Computed values

Within HSE06 on r2SCAN geometries, an O atom (bonded to 2 In and 2 Zn; 2.91 Å from the defect) at interstitial H (charge +1; as a hydroxyl; nearest metals Zn at 2.5 Å, Ga at 2.6 Å, In at 2.6 Å, Zn at 2.9 Å and In at 3.1 Å) in a-InGaZnO4 cooled at a rate of 270 × 10¹² K/s (remark: such values missed their lab check; a learned potential made the glass) is found to have a quadrupole coupling C_Q of ¹⁷O of 3.28 MHz.